Formula	System	Theory	Length of the breaking Hf–I bond [Å]	Breaking-bond Hf-I MBO	Length of the breaking H–P bond [Å]	Breaking-bond H-P MBO	Interatomic distance R(Hf-P) of the incipient bond [Å]	Mayer bond order of the forming Hf-P bond
saddle point for the gas-phase HfI4 + PH3 → Hf(PH2)I3 + HI protonolysis reaction	singlet path	ωB97X-D3(BJ)	2.99	0.48	1.98	0.23	2.62	0.89